First-principles data

With DD-RSH-CAM with spin-orbit coupling, we obtain for rubidium silver selenide (RbAgSe) (P6_3/mmc) a calculated VBM–CBM gap of 1.58 eV.
Calculations on HgIO3 (C2/m) with HSE06 yield a calculated VBM–CBM gap of 3.22 eV.
Calculations on Li2ZnGe3 (P3m1) with r²SCAN yield a calculated VBM–CBM gap of 0.00 eV.
Calculations on cesium copper gold chloride (Cs2CuAuCl6) (I4/mmm) with HSE06 yield a calculated VBM–CBM gap of 0.84 eV.